## Mg7SiN6 (No. 72)
DFT-r2SCAN results
average electron effective mass: 0.29 mₑ

## CaAgScCl6 (No. 163)
r2SCAN+rVV10 results
electron effective mass for density of states calculations: 3.3 mₑ
conduction-band effective DOS at 300 K: 1.5e+20 cm^-3
energy distance from the lowest conduction band to the next: 0.02 eV
hole eff. mass: 1.8 mₑ
hole DOS mass mdh: 4.9 mₑ
effective density of states in the valence band at 300 K: 2.7e+20 cm^-3

## RbLu(SO4)2 (No. 13)
DFT-r2SCAN results
elastic shear modulus: 24.7 GPa
elastic modulus: 60.6 GPa
lateral contraction ratio ν: 0.23
density: 4.45 g/cc
hydrostatic bulk modulus: 34.0 GPa
universal anisotropy index A^U: 0.86

## Zr2AuIn (No. 123)
DFT-r2SCAN results
ε2^inter(0.5 eV): 64
ε2^inter(0.75 eV): 45
ε2^inter(1 eV): 38
ε2^inter(1.25 eV): 27
ε2^inter(1.5 eV): 20
ε2^inter(2 eV): 12

## Mn2VAl (No. 123)
DFT-r2SCAN results
wavelength of the dip in R(λ): 570 nm
reflectance R(λ_dip): 49 %

## MgCu5Ga7 (Imm2)
DFT-r2SCAN results
incompressibility: 101 GPa

## Zn2Ga7Al2 (C2/m)
DFT-r2SCAN results
Drude plasma frequency: 7.30 eV
vF,rms: 10.6 ×10⁵ m/s
λ × ρ0: 10.4 ×10⁻¹⁶ Ω m²
minimum plasma frequency: 6.31 eV
highest plasma frequency ωp in any direction: 8.50 eV
resistivity scaling figure of merit ρλ for the best axis: 7.99 ×10⁻¹⁶ Ω m²

## ScPdAg (No. 63)
DFT-r2SCAN results
mean Sc Bader volume: 10.7 Å³
mean Pd Bader volume: 22.4 Å³
mean Ag Bader volume: 19.4 Å³